DFT results

When Mo_{Hf} (site 1 of 2) in Hf2CSe [R3m] (1 out of 14) is calculated with HSE06 (remark: doubtful: it includes the strain energy of another functional's geometry), the substitution energy is 2.98 eV.

When cubic double perovskite strontium aluminum niobate is calculated with r²SCAN, the calculated widest gap near the Fermi level is 3.462 eV and the calculated gap between filled and empty levels is 3.462 eV.